Relaxed structures from a DFT study of a neutral Si atom on Al's site in clean AlSb(110)

They can include metastable forms and reference structures, such as a clean host or a free molecule. Learned potentials proposed many of the starting structures, and made any amorphous part.

A slab (Al53H12Sb54Si, net moment 1 μB), relaxed in r2SCAN+rVV10 with the first 24 atoms held:
120
Lattice="13.0637 0 0 0 12.3166 0 0 0 32.5" pbc="T T F"
H 2.177 3.626 6
H 6.532 3.626 6
H 10.886 3.626 6
H 2.177 9.784 6
H 6.532 9.784 6
H 10.886 9.784 6
H 0 0.912 6.114
H 4.355 0.912 6.114
H 8.709 0.912 6.114
H 0 7.071 6.114
H 4.355 7.071 6.114
H 8.709 7.071 6.114
Al 0 0 7.404
Al 4.355 0 7.404
Al 8.709 0 7.404
Sb 2.177 4.619 7.404
Sb 6.532 4.619 7.404
Sb 10.886 4.619 7.404
Al 0 6.158 7.404
Al 4.355 6.158 7.404
Al 8.709 6.158 7.404
Sb 2.177 10.777 7.404
Sb 6.532 10.777 7.404
Sb 10.886 10.777 7.404
Al 2.177 2.993 9.536
Al 6.532 2.993 9.536
Al 10.886 2.993 9.537
Al 2.177 9.152 9.537
Al 6.532 9.152 9.537
Al 10.886 9.152 9.537
Sb 0 1.456 9.615
Sb 4.355 1.456 9.615
Sb 8.709 1.456 9.615
Sb 0 7.615 9.615
Sb 4.355 7.616 9.613
Sb 8.709 7.615 9.615
Sb 2.177 4.529 11.729
Sb 6.532 4.529 11.729
Sb 10.887 4.528 11.731
Sb 2.177 10.687 11.731
Sb 6.532 10.687 11.731
Sb 10.886 10.687 11.731
Al 0 6.067 11.771
Al 4.355 6.067 11.768
Al 8.709 6.067 11.771
Al 0 12.226 11.773
Al 4.355 12.225 11.773
Al 8.71 12.226 11.773
Sb 0 1.454 13.939
Sb 4.355 1.454 13.938
Sb 8.709 1.454 13.939
Al 2.177 2.993 13.916
Al 6.532 2.993 13.916
Al 10.887 2.994 13.92
Sb 0 7.611 13.938
Sb 4.355 7.612 13.932
Sb 8.71 7.611 13.938
Al 2.177 9.15 13.919
Al 6.533 9.15 13.919
Al 10.886 9.15 13.919
Sb 2.177 4.529 16.102
Sb 6.533 4.529 16.102
Sb 10.887 4.525 16.11
Al 4.355 6.068 16.099
Al 8.711 6.068 16.107
Al 13.062 6.068 16.107
Sb 2.177 10.687 16.105
Sb 6.533 10.687 16.105
Sb 10.887 10.687 16.104
Al -0.001 12.226 16.108
Al 4.355 12.226 16.106
Al 8.71 12.226 16.108
Sb 0 1.449 18.28
Sb 8.709 1.449 18.28
Sb 4.355 1.455 18.274
Al 2.175 2.992 18.288
Al 6.535 2.992 18.288
Al 10.886 2.992 18.301
Sb 4.355 7.617 18.263
Sb 8.711 7.62 18.272
Sb 13.062 7.62 18.272
Al 2.178 9.156 18.295
Al 6.531 9.156 18.295
Al 10.887 9.163 18.298
Al 4.355 6.046 20.409
Al 8.713 6.076 20.437
Al 13.06 6.076 20.437
Al 4.355 12.236 20.447
Sb 2.17 4.521 20.475
Sb 6.54 4.52 20.475
Sb 10.887 4.518 20.494
Sb 2.186 10.67 20.499
Sb 6.523 10.67 20.499
Sb 10.887 10.687 20.495
Al 0.009 12.231 20.456
Al 8.7 12.231 20.457
Sb 0.011 1.492 22.63
Sb 4.354 1.496 22.619
Sb 8.698 1.492 22.63
Sb 4.355 7.598 22.579
Sb 8.711 7.648 22.609
Sb 13.062 7.648 22.609
Al 10.886 3.029 22.739
Al 2.187 3.061 22.726
Al 6.523 3.06 22.726
Al 2.188 9.183 22.75
Al 6.522 9.182 22.75
Al 10.887 9.201 22.74
Al 0.013 5.623 24.293
Al 8.697 5.623 24.292
Al 0.004 11.755 24.283
Al 4.355 11.766 24.283
Al 8.706 11.755 24.283
Si 4.355 5.914 24.531
Sb 2.274 4.435 25.033
Sb 6.436 4.435 25.033
Sb 10.887 4.338 25.08
Sb 2.183 10.491 25.087
Sb 6.526 10.491 25.087
Sb 10.887 10.497 25.087

A slab (Al53H12Sb54Si, net moment 1 μB), relaxed in r2SCAN+rVV10 with the first 24 atoms held:
120
Lattice="13.0637 0 0 0 12.3166 0 0 0 32.5" pbc="T T F"
H 2.177 3.626 6
H 6.532 3.626 6
H 10.886 3.626 6
H 2.177 9.784 6
H 6.532 9.784 6
H 10.886 9.784 6
H 0 0.912 6.114
H 4.355 0.912 6.114
H 8.709 0.912 6.114
H 0 7.071 6.114
H 4.355 7.071 6.114
H 8.709 7.071 6.114
Al 0 0 7.404
Al 4.355 0 7.404
Al 8.709 0 7.404
Sb 2.177 4.619 7.404
Sb 6.532 4.619 7.404
Sb 10.886 4.619 7.404
Al 0 6.158 7.404
Al 4.355 6.158 7.404
Al 8.709 6.158 7.404
Sb 2.177 10.777 7.404
Sb 6.532 10.777 7.404
Sb 10.886 10.777 7.404
Al 2.177 2.994 9.538
Al 6.532 2.994 9.537
Al 10.886 2.994 9.538
Al 2.177 9.151 9.537
Al 6.532 9.152 9.537
Al 10.886 9.152 9.537
Sb 0 1.458 9.613
Sb 4.354 1.458 9.613
Sb 8.709 1.457 9.615
Sb 0 7.615 9.615
Sb 4.355 7.615 9.615
Sb 8.709 7.615 9.614
Sb 2.177 4.53 11.732
Sb 6.532 4.529 11.732
Sb 10.886 4.528 11.732
Sb 2.177 10.687 11.731
Sb 6.532 10.687 11.731
Sb 10.887 10.687 11.731
Al -0.001 6.068 11.773
Al 4.355 6.068 11.774
Al 8.709 6.067 11.771
Al 0 12.226 11.768
Al 4.355 12.226 11.767
Al 8.709 12.226 11.772
Sb -0.001 1.456 13.93
Sb 4.356 1.456 13.93
Sb 8.709 1.45 13.939
Al 2.177 2.993 13.92
Al 6.535 2.994 13.921
Al 10.884 2.994 13.922
Sb 0 7.612 13.939
Sb 4.355 7.612 13.94
Sb 8.709 7.611 13.935
Al 2.177 9.151 13.92
Al 6.533 9.151 13.919
Al 10.886 9.151 13.919
Sb 2.177 4.534 16.108
Sb 6.535 4.532 16.107
Sb 10.884 4.532 16.108
Al 4.358 6.07 16.11
Al 8.709 6.077 16.109
Al 13.06 6.07 16.109
Sb 2.177 10.687 16.106
Sb 6.53 10.682 16.108
Sb 10.888 10.682 16.107
Al 4.357 12.223 16.089
Al 8.709 12.223 16.109
Al 13.061 12.222 16.09
Sb 4.365 1.454 18.252
Sb 8.709 1.458 18.272
Sb 13.053 1.454 18.252
Al 2.177 2.966 18.27
Al 6.538 3.004 18.299
Al 10.88 3.005 18.301
Sb 0.008 7.606 18.282
Sb 4.347 7.605 18.284
Sb 8.709 7.63 18.27
Al 2.177 9.152 18.295
Al 6.526 9.159 18.306
Al 10.894 9.159 18.305
Al 0.007 12.212 20.402
Al 4.347 12.21 20.4
Al 8.709 12.243 20.448
Sb 2.175 4.503 20.477
Sb 6.544 4.537 20.49
Sb 10.875 4.54 20.491
Al 4.373 6.08 20.475
Al 8.709 6.107 20.451
Al 13.044 6.083 20.476
Sb 2.177 10.663 20.497
Sb 6.535 10.683 20.502
Sb 10.883 10.683 20.501
Sb 0.013 1.499 22.561
Sb 4.344 1.495 22.558
Sb 8.715 1.515 22.604
Si 2.179 2.976 22.61
Sb 4.355 7.652 22.636
Sb 8.709 7.652 22.631
Sb 13.062 7.652 22.635
Al 6.533 3.108 22.762
Al 10.893 3.121 22.769
Al 2.176 9.212 22.774
Al 6.534 9.216 22.764
Al 10.885 9.216 22.763
Al 4.402 5.515 24.169
Al 8.707 5.547 24.222
Al 13.009 5.503 24.154
Al 0.037 11.742 24.228
Al 4.322 11.743 24.229
Al 8.711 11.757 24.222
Sb 2.175 4.203 24.877
Sb 6.539 4.338 25.132
Sb 10.872 4.345 25.141
Sb 2.18 10.511 25.122
Sb 6.521 10.559 25.08
Sb 10.901 10.559 25.079

A slab (Al53H12Sb54Si, net moment 1 μB), relaxed in r2SCAN+rVV10 with the first 24 atoms held:
120
Lattice="13.0637 0 0 0 12.3166 0 0 0 32.5" pbc="T T F"
H 2.177 3.626 6
H 6.532 3.626 6
H 10.886 3.626 6
H 2.177 9.784 6
H 6.532 9.784 6
H 10.886 9.784 6
H 0 0.912 6.114
H 4.355 0.912 6.114
H 8.709 0.912 6.114
H 0 7.071 6.114
H 4.355 7.071 6.114
H 8.709 7.071 6.114
Al 0 0 7.404
Al 4.355 0 7.404
Al 8.709 0 7.404
Sb 2.177 4.619 7.404
Sb 6.532 4.619 7.404
Sb 10.886 4.619 7.404
Al 0 6.158 7.404
Al 4.355 6.158 7.404
Al 8.709 6.158 7.404
Sb 2.177 10.777 7.404
Sb 6.532 10.777 7.404
Sb 10.886 10.777 7.404
Al 2.177 2.995 9.538
Al 6.532 2.995 9.538
Al 10.886 2.993 9.536
Al 2.178 9.151 9.536
Al 6.532 9.151 9.536
Al 10.886 9.152 9.537
Sb 0.001 1.457 9.615
Sb 4.355 1.458 9.615
Sb 8.708 1.457 9.615
Sb 0 7.615 9.614
Sb 4.355 7.614 9.617
Sb 8.709 7.615 9.614
Sb 2.176 4.531 11.732
Sb 6.533 4.531 11.733
Sb 10.886 4.526 11.731
Sb 2.178 10.686 11.729
Sb 6.531 10.686 11.729
Sb 10.886 10.688 11.729
Al 4.355 6.068 11.777
Al 8.712 6.068 11.771
Al 13.061 6.068 11.771
Al 0.001 12.225 11.771
Al 4.355 12.226 11.77
Al 8.708 12.225 11.772
Sb 0.002 1.449 13.939
Sb 8.707 1.449 13.939
Sb 4.355 1.451 13.937
Al 2.177 2.989 13.916
Al 6.532 2.989 13.916
Al 10.886 2.988 13.918
Sb 4.355 7.614 13.946
Sb 8.713 7.616 13.933
Sb 13.06 7.616 13.933
Al 2.175 9.151 13.916
Al 6.534 9.151 13.916
Al 10.886 9.164 13.925
Sb 2.171 4.526 16.103
Sb 6.538 4.526 16.103
Sb 10.886 4.525 16.1
Al 4.355 6.044 16.096
Al 8.714 6.07 16.097
Al 13.058 6.07 16.097
Sb 2.183 10.678 16.106
Sb 6.526 10.678 16.106
Sb 10.886 10.708 16.109
Al 0.011 12.237 16.119
Al 4.355 12.225 16.107
Al 8.698 12.237 16.119
Sb 4.355 1.447 18.279
Sb 0.01 1.472 18.287
Sb 8.699 1.472 18.287
Al 2.198 3.007 18.3
Al 6.511 3.007 18.3
Al 10.886 3 18.295
Sb 4.355 7.597 18.272
Sb 8.72 7.617 18.258
Sb 13.053 7.617 18.258
Al 2.16 9.153 18.302
Al 6.549 9.153 18.302
Al 10.886 9.173 18.294
Si 4.355 6.079 20.412
Al 8.718 6.092 20.435
Al 13.055 6.092 20.435
Al 0 12.232 20.45
Al 8.709 12.232 20.45
Sb 2.218 4.549 20.515
Sb 6.491 4.549 20.515
Sb 10.886 4.502 20.494
Sb 2.177 10.677 20.478
Sb 6.532 10.677 20.478
Sb 10.886 10.679 20.491
Al 4.355 12.229 20.458
Sb 0.037 1.5 22.599
Sb 4.354 1.472 22.633
Sb 8.671 1.5 22.599
Sb 4.355 7.554 22.555
Sb 8.72 7.62 22.611
Sb 13.053 7.62 22.611
Al 2.175 9.153 22.691
Al 6.534 9.153 22.691
Al 10.887 9.192 22.742
Al 10.886 3.012 22.754
Al 2.224 3.087 22.821
Al 6.484 3.087 22.822
Al 4.355 5.361 24.079
Al 0.017 11.715 24.202
Al 4.354 11.68 24.219
Al 8.692 11.715 24.202
Al 0.004 5.546 24.251
Al 8.706 5.546 24.251
Sb 2.182 10.43 25.041
Sb 6.527 10.43 25.041
Sb 10.887 4.318 25.085
Sb 10.886 10.516 25.066
Sb 2.163 4.355 25.16
Sb 6.547 4.354 25.161

A slab (Al53H12Sb54Si, net moment 1 μB), relaxed in r2SCAN+rVV10 with the first 24 atoms held:
120
Lattice="13.0637 0 0 0 12.3166 0 0 0 32.5" pbc="T T F"
H 2.177 3.626 6
H 6.532 3.626 6
H 10.886 3.626 6
H 2.177 9.784 6
H 6.532 9.784 6
H 10.886 9.784 6
H 0 0.912 6.114
H 4.355 0.912 6.114
H 8.709 0.912 6.114
H 0 7.071 6.114
H 4.355 7.071 6.114
H 8.709 7.071 6.114
Al 0 0 7.404
Al 4.355 0 7.404
Al 8.709 0 7.404
Sb 2.177 4.619 7.404
Sb 6.532 4.619 7.404
Sb 10.886 4.619 7.404
Al 0 6.158 7.404
Al 4.355 6.158 7.404
Al 8.709 6.158 7.404
Sb 2.177 10.777 7.404
Sb 6.532 10.777 7.404
Sb 10.886 10.777 7.404
Al 2.177 2.996 9.546
Al 6.535 2.994 9.537
Al 10.883 2.994 9.537
Al 2.177 9.151 9.535
Al 6.531 9.151 9.537
Al 10.887 9.151 9.537
Sb 0 1.46 9.613
Sb 4.355 1.46 9.613
Sb 8.709 1.452 9.616
Sb 0.001 7.614 9.614
Sb 4.354 7.614 9.614
Sb 8.709 7.617 9.612
Sb 2.177 4.533 11.749
Sb 6.537 4.535 11.727
Sb 10.882 4.535 11.727
Sb 2.177 10.684 11.729
Sb 6.528 10.68 11.734
Sb 10.89 10.68 11.734
Al 4.358 6.068 11.772
Al 8.709 6.083 11.776
Al 13.061 6.068 11.772
Al 0 12.221 11.762
Al 4.355 12.221 11.762
Al 8.709 12.218 11.772
Sb 4.363 1.455 13.923
Sb 8.709 1.453 13.929
Sb 13.055 1.455 13.923
Al 2.177 2.967 13.922
Al 6.539 2.999 13.913
Al 10.88 2.999 13.913
Sb 0.009 7.597 13.945
Sb 4.346 7.597 13.945
Sb 8.709 7.633 13.94
Al 2.177 9.148 13.918
Al 6.519 9.16 13.936
Al 10.9 9.16 13.936
Sb 2.177 4.505 16.14
Sb 6.543 4.53 16.097
Sb 10.875 4.53 16.097
Al 4.376 6.068 16.13
Al 8.709 6.089 16.106
Al 13.043 6.068 16.13
Sb 2.177 10.679 16.103
Sb 6.522 10.711 16.116
Sb 10.897 10.711 16.116
Al 0.024 12.239 16.09
Al 4.331 12.239 16.09
Al 8.709 12.238 16.104
Sb 0.037 1.487 18.272
Sb 4.318 1.487 18.272
Sb 8.709 1.456 18.271
Si 2.177 3.003 18.291
Al 6.54 3.032 18.305
Al 10.878 3.032 18.305
Sb 4.358 7.624 18.268
Sb 8.709 7.623 18.267
Sb 13.06 7.624 18.268
Al 2.177 9.156 18.304
Al 6.536 9.167 18.3
Al 10.882 9.167 18.3
Al 4.376 6.056 20.418
Al 8.709 6.079 20.442
Al 13.042 6.056 20.418
Sb 2.177 4.481 20.451
Sb 6.544 4.511 20.508
Sb 10.875 4.511 20.508
Sb 2.177 10.662 20.497
Sb 6.526 10.695 20.476
Sb 10.892 10.695 20.476
Al 0.021 12.226 20.464
Al 4.334 12.226 20.464
Al 8.709 12.236 20.454
Sb 4.371 1.457 22.622
Sb 8.709 1.465 22.624
Sb 13.047 1.457 22.622
Sb 0.007 7.618 22.58
Sb 4.348 7.618 22.58
Sb 8.709 7.647 22.59
Al 2.177 2.973 22.739
Al 6.522 9.198 22.734
Al 10.897 9.198 22.734
Al 6.539 3.035 22.776
Al 10.879 3.035 22.776
Al 2.177 9.182 22.759
Al 4.371 5.529 24.191
Al 8.709 5.546 24.198
Al 13.048 5.529 24.191
Al -0.001 11.665 24.22
Al 4.356 11.665 24.22
Al 8.709 11.667 24.212
Sb 2.178 4.326 25.029
Sb 6.539 4.342 25.101
Sb 10.88 4.342 25.101
Sb 2.177 10.466 25.099
Sb 6.531 10.459 25.089
Sb 10.887 10.459 25.089

A slab (Al53H12Sb54Si, net moment 1 μB), relaxed in r2SCAN+rVV10 with the first 24 atoms held:
120
Lattice="13.0637 0 0 0 12.3166 0 0 0 32.5" pbc="T T F"
H 2.177 3.626 6
H 6.532 3.626 6
H 10.886 3.626 6
H 2.177 9.784 6
H 6.532 9.784 6
H 10.886 9.784 6
H 0 0.912 6.114
H 4.355 0.912 6.114
H 8.709 0.912 6.114
H 0 7.071 6.114
H 4.355 7.071 6.114
H 8.709 7.071 6.114
Al 0 0 7.404
Al 4.355 0 7.404
Al 8.709 0 7.404
Sb 2.177 4.619 7.404
Sb 6.532 4.619 7.404
Sb 10.886 4.619 7.404
Al 0 6.158 7.404
Al 4.355 6.158 7.404
Al 8.709 6.158 7.404
Sb 2.177 10.777 7.404
Sb 6.532 10.777 7.404
Sb 10.886 10.777 7.404
Al 2.177 2.983 9.538
Al 6.537 2.997 9.536
Al 10.882 2.997 9.536
Al 2.177 9.148 9.535
Al 6.525 9.157 9.544
Al 10.893 9.157 9.544
Sb 4.358 1.461 9.61
Sb 8.709 1.458 9.612
Sb 13.06 1.461 9.61
Sb 0.006 7.604 9.62
Sb 4.348 7.604 9.62
Sb 8.709 7.624 9.613
Sb 6.54 4.533 11.726
Sb 10.878 4.533 11.725
Sb 2.177 10.68 11.728
Sb 6.525 10.703 11.735
Sb 10.894 10.703 11.735
Sb 2.177 4.521 11.753
Al 4.37 6.07 11.79
Al 8.709 6.085 11.773
Al 13.048 6.07 11.79
Al 0.018 12.234 11.763
Al 4.337 12.234 11.763
Al 8.709 12.234 11.772
Sb 0.021 1.469 13.943
Sb 4.334 1.469 13.943
Sb 8.709 1.456 13.935
Si 2.177 2.995 13.922
Al 6.536 3.02 13.926
Al 10.882 3.02 13.926
Sb 4.359 7.621 13.935
Sb 8.709 7.621 13.936
Sb 13.06 7.621 13.935
Al 2.177 9.153 13.926
Al 6.535 9.164 13.923
Al 10.884 9.164 13.923
Sb 2.177 4.51 16.081
Sb 6.541 4.527 16.115
Sb 10.878 4.527 16.114
Al 4.371 6.064 16.091
Al 8.709 6.08 16.113
Al 13.047 6.064 16.091
Sb 2.177 10.676 16.11
Sb 6.528 10.701 16.097
Sb 10.891 10.7 16.097
Al 0.016 12.227 16.13
Al 4.338 12.227 16.129
Al 8.709 12.234 16.115
Sb 4.362 1.448 18.281
Sb 13.057 1.448 18.282
Sb 8.709 1.45 18.278
Al 2.177 2.965 18.3
Al 6.536 2.993 18.315
Al 10.882 2.993 18.315
Sb 0.005 7.597 18.26
Sb 4.349 7.597 18.26
Sb 8.709 7.619 18.269
Al 2.177 9.141 18.308
Al 6.526 9.152 18.293
Al 10.892 9.152 18.293
Al 4.356 6.057 20.44
Al 8.709 6.063 20.444
Al 13.062 6.057 20.44
Al 8.709 12.211 20.447
Sb 2.177 4.509 20.47
Sb 6.533 4.511 20.499
Sb 10.886 4.511 20.499
Sb 2.177 10.66 20.493
Sb 6.531 10.66 20.488
Sb 10.887 10.66 20.488
Al -0.001 12.208 20.453
Al 4.356 12.208 20.453
Sb 4.356 1.465 22.606
Sb 8.709 1.469 22.604
Sb 13.062 1.465 22.606
Sb 0 7.623 22.601
Sb 4.355 7.623 22.601
Sb 8.709 7.622 22.608
Al 2.177 3.02 22.734
Al 6.532 9.178 22.747
Al 10.886 9.178 22.747
Al 6.531 3.027 22.756
Al 10.887 3.027 22.756
Al 2.177 9.177 22.752
Al 4.358 5.549 24.235
Al 8.709 5.545 24.238
Al 13.06 5.549 24.235
Al 0.001 11.708 24.24
Al 4.354 11.708 24.24
Al 8.709 11.71 24.236
Sb 2.177 4.32 25.069
Sb 6.531 4.324 25.093
Sb 10.887 4.324 25.093
Sb 2.177 10.477 25.089
Sb 6.533 10.479 25.083
Sb 10.886 10.479 25.083
